DFT results

## monoclinic Ga2OSe2 (Cm)
r2SCAN+rVV10 results
ρ_calc: 4.73 g/cm3
decomposition energy ΔE_d (compound minus competing phases): 118 meV per atom
cohesion energy: 3.92 eV atom⁻¹

## rhombohedral Ba2La2N3Br (R-3m)
r2SCAN+rVV10 results
ρ_calc: 6.13 g/cm3
decomposition energy ΔE_d (compound minus competing phases): 41 meV per atom
cohesion energy: 5.10 eV atom⁻¹

## orthorhombic LiGaF4 (Cmmm), spin-unpolarized
DFT (r2SCAN) results
ρ_calc: 4.06 g/cm3
cohesion energy: 4.33 eV atom⁻¹

## tetragonal aluminium thiophosphate (P-42c)
rev-vdW-DF2 results
ρ_calc: 2.15 g/cm3
decomposition energy ΔE_d (compound minus competing phases): -4 meV per atom